compound; space group; case; theory; result
tetragonal ZnMg3Ba4; P4/mmm; -; PBEsol; "elastic constant C33 27.96 GPa; elastic constant C44 19.34 GPa; isotropic Poisson ratio (VRH) 0.230; polycrystalline longitudinal elastic wave velocity vl 3.058 km/s; transverse sound velocity vt of the polycrystalline aggregate 1.811 km/s; Debye temperature from elastic constants 179.1 K"
cubic HgKRbTe; F-43m; -; LDA; volume 33.5 Å³ per atom
hexagonal Al6Ga2Mn; P-62m; -; PBEsol; volume 15.4 Å³ per atom
tetragonal HfSc2Mg2; I4/mmm; fixed Mg2Sc2Ti cell; OFR2; average DOS within approximately ±0.2 eV of the Fermi level 0.771 states/eV per atom
monoclinic PtSi2O4; P21/c; under uniaxial strain of -2% in the [100] direction; LAK; calculated energy gap 1.32 eV
rhombohedral Al2Cu3Pt2; R3m; -; PET-OMAD-S (machine-learned potential); bulk modulus B0 160 GPa
orthorhombic WBa3N3; Cmcm; -; MACE-MPA-0 (machine-learned potential); volume 23.1 Å³ per atom
hexagonal PtPd5; P-62m; -; MS-PBEl; average DOS within approximately ±0.2 eV of the Fermi level 1.992 states/eV per atom